Crystal, Symmetry, Functional, Result
lead telluride Pb₂Te₃, "C2/c, monoclinic", r2SCAN+rVV10, electron density of states mass 1.3 m_e; effective density of conduction states at 300 K 3.8e+19 per cm³; distance to the next conduction band 0.29 eV; hole mass 0.30 m_e; hole density of states mass 1.3 m_e; effective density of valence states at 300 K 3.8e+19 per cm³
Co₅Ru intermetallic, "Amm2, orthorhombic", DFT-r2SCAN, site moments (Ru) 0.50 μB